Computed values

thermal ALD of Rh on Rh(211) from Rh(CH2CHCH2)3, then O2, then H2, doses: 10 Pa for 2 s then 100 Pa for 10 s then 100 Pa for 10 s, with 5 s purges by a mean-field microkinetic model on rev-vdW-DF2 (worse than guessing on published processes) (remark: this model missed its lab check; every site acts as a step edge in the model; the precursor already loosens a ligand as it lands; the model has no sink for the precursor's carbon, so any that stays limits growth; saturation is unsure, as dense layers rebuild the surface; self-limited growth; the cycles swing, perhaps falsely, and their mean is taken) => net Rh gain per ALD cycle at a substrate temperature of 200 °C 1.4 atoms/nm²
thermal ALD of RhSi on Si-terminated MnP-type RhSi(011) (axes b < a < c) from RhF6, then SiHCl3, then H2, doses: 10 Pa for 2 s then 100 Pa for 10 s then 100 Pa for 10 s, with 5 s purges by a mean-field microkinetic model on r²SCAN+rVV10//rev-vdW-DF2 (worse than guessing on published processes) (remark: this model missed its lab check; saturation is unsure, as dense layers rebuild the surface; self-limited growth, off the film's composition) => net Rh gain per ALD cycle at a substrate temperature of 200 °C 1.1 atoms/nm², net Si gain per ALD cycle at a substrate temperature of 200 °C 0.00 atoms/nm², net Rh gain per ALD cycle at a substrate temperature of 300 °C 2.3 atoms/nm², net Si gain per ALD cycle at a substrate temperature of 300 °C 0.00 atoms/nm², net Rh gain per ALD cycle at a substrate temperature of 400 °C 2.4 atoms/nm², net Si gain per ALD cycle at a substrate temperature of 400 °C 0.00 atoms/nm²